Computed values

TiGeSi (#15) / r²SCAN / energy of formation -0.4 eV per atom
TiVCo₂Si₂ (#31) / PBE / energy of formation -0.7 eV per atom